Within harmonic transition-state theory on r²SCAN+rVV10//rev-vdW-DF2, the decomposition of surface-bound OOH to surface-bound O2 and hydrogen adatom on Rh(111) (remark: the same calculation in rev-vdW-DF2 missed its lab check on barriers; a bond is so stretched that an adsorbate may be little more than its pieces; the barrier may be far too high, as the path may not begin at the reactant's lowest pose; only an estimate, as no saddle converged; the slab's lower magnetic state isn't used) is found to have a log10 of the forward rate constant in s⁻¹ (200 °C) of 9.7, a log10 of the forward rate constant in s⁻¹ (300 °C) of 9.9 and a log10 of the forward rate constant in s⁻¹ (400 °C) of 10.0.